| Crystal | Space group | System | Functional | Result |
|---|---|---|---|---|
| Tl2MgCl4 | C2/m | - | PET-OMat-S (machine-learned potential) | average volume per atom 28 Å^3/atom |
| PdSrSi3 | I4mm | - | PET-OMAD-S (machine-learned potential) | average volume per atom 18 Å^3/atom |
| MgHg3Te4 | P-43m | - | revTPSS | E_f -0.3 eV per atom |
| tetragonal Pt2Si | - | +1.2% isotropic strain within the (100) plane | BLYP | frequency of the lowest Γ-point optical mode (negative values denote imaginary frequencies) 98.84 cm-1 |
| AlAgTi | Immm | - | vdW-DF-cx | D(E) averaged from about 0.2 eV below to about 0.2 eV above E_F 0.940 states/eV per atom |
| Sr2H4SeS3 | Cm | -3% uniaxial strain along [001], other dimensions held | GW (G0W0@r2SCAN) | computed direct band gap 5.693 eV |
| HfZn2Si | P4/mmm | - | vdW-DF2 | average volume per atom 17 Å^3/atom |
| Zn4OTeS2 | P-42m | - | SevenNet-0 (machine-learned potential) | aggregate shear-wave velocity V_S 2.053 km s⁻¹; Debye temperature from elastic constants 252.7 K |